Computed values

compound	method	remark	energy penalty for substitutional occupancy by O relative to its most stable state there [eV]	energy difference between interstitial O and the most stable state of O there [eV]
intragranular diffusion of O in bulk Mo	r2SCAN+rVV10	the same calculation in r2SCAN missed its lab check	0.38	0.00